Calculated properties

Within PBEsol ΔSCF on r2SCAN+rVV10 geometries, an Al atom (in C3H7AlO; bonded to O, and to 3 O of the surface) of the adsorbed product of the step O-H* + O-AlMe(OiPr)* → (O)2Al(OiPr)* + CH4 (earlier: AlMe2(OiPr) monomer binds at O-H and loses Me as CH4) on hydroxylated (0001) surface of α-Al2O3 with a bridging OH density of 15.3 nm⁻² (adsorbed at an areal density of 0.73/nm²) (remark: its lab check passed, but had no case like this; its calibration, in a metal, may not carry over; the product may have lower forms) is found to have a core-level Al 2p3/2 binding energy (from the vacuum level of the adsorbate-free surface, calibrated to one measured line) of 77.49 eV.